Crystal; Symmetry; Case; Theory; Result
α-quartz-type FePO4; P3121; start: r²SCAN; DFT (r2SCAN); band gap of the r2SCAN starting point for G0W0 2.35 eV
cubic GaRh2Li; #225; -; PBEsol; enthalpy of formation -0.5 eV/atom
monoclinic ScCu5O4; #7; -; r²SCAN; "largest site-resolved magnetic moment 0.56 μB; energy of the lowest non-ferromagnetic order relative to the ferromagnetic state -47 meV per magnetic atom"
Sc2Si2N4Se; R-3; -; r2SCAN+rVV10; "ρ_calc 3.85 g/cc; E_compound − E_competing phases 134 meV per atom; E_coh 6.04 eV/atom"